Calculated properties

Task: estimate the PBE0-D3(BJ)//ωB97X-D3(BJ) result for dissociative electron attachment to gas-phase LuO yielding O⁻ and Lu (remark: not checked against measurements; includes a large, rough spin-orbit shift; an atom's spin-orbit lowering may be too small).
Answer: E_th (thermochemical, 0 K) 5.35 eV

Q: What does r2SCAN+rVV10//rev-vdW-DF2 give for the reaction CoCl* + H* → Co* + HCl* on Co(0001) (remark: this method puts whole depositions too far uphill)?
A: The reaction energy at infinite separation of the adsorbed species is 1.93 eV.

Q: What does scalar-relativistic r2SCAN give for an isolated pair of neutral Ar and Zn atoms (lowest electronic state found)?
A: The ε_HOMO(R = 1.8 Å) is -4.39 eV, the ε_HOMO(R = 2 Å) is -4.72 eV, the ε_HOMO(R = 2.2 Å) is -5.06 eV, the ε_HOMO(R = 2.4 Å) is -5.36 eV, the ε_HOMO(R = 2.6 Å) is -5.61 eV and the ε_HOMO(R = 2.8 Å) is -5.81 eV.

Q: What does HSE06 give for (Ca, V)-codoped w-AlN with Ca on 16.7% and V on 8.33% of cation sites (zero stress, single Al36Ca8V4N48 SQS, monodomain state) (remark: not checked against measurements)?
A: The elastic constant C11 is 291 GPa, the elastic constant C12 is 123 GPa, the elastic constant C13 is 111 GPa, the elastic constant C33 is 261 GPa and the elastic constant C44 is 84 GPa.